r²SCAN predicts that an Ta atom inserted into amorphous InGaZnO4 (charge state +5, averaged over the lowest-energy site in each cell) (remark: this method missed its lab check; a learned potential made the glass) has a distance between Ta and the closest atom of 1.90 Å.